Calculated properties

monoclinic TaNb₂AsO₁₀ (Pm, no. 6), uniaxial [010] strain of -2%
functional: PET-OMAD-S (machine-learned potential)
energy relative to the unstrained cell: 3.459 meV/atom
uniaxial stress, positive in tension: -4.126 GPa

tetragonal ordered PbS₀.₅Se₀.₅ (P4/mmm, no. 123), +2% strain along [001], no Poisson relaxation
functional: LAK
energy relative to the unstrained cell: 3.782 meV/atom
uniaxial stress, positive in tension: 2.001 GPa